Calculated properties

CrNb3C2N2 [P3m1] (FM state) was studied in HSE06, where its maximum atom-resolved spin moment equals 2.701 μB.
Within r2SCAN, VBaP2 [P4/nmm] is found to have a maximum atom-resolved spin moment of 1.275 μB.
Within B1WC, Bi2FeSrO6 [R3] is found to have a maximum atom-resolved spin moment of 4.079 μB.
Mg2Mn4Se4TeS [Cm] was studied in TASK, where its maximum atom-resolved spin moment equals 4.488 μB.
Within HSE06, Cu2Zn2F7 [C2/m] is found to have a maximum atom-resolved spin moment of 0.442 μB.
Within r2SCAN, RhCs3O4 [I4/mmm] is found to have a maximum atom-resolved spin moment of 0.937 μB.
Within LDA, ReTe2Cl12 [P-1] (+2.4% uniaxial strain along [001], other dimensions held) is found to have a maximum atom-resolved spin moment of 1.936 μB.
Within HSEsol, CeK3As2S8 [P21/c] (at the lattice parameters of K3CeP2S8) is found to have a maximum atom-resolved spin moment of 0.968 μB.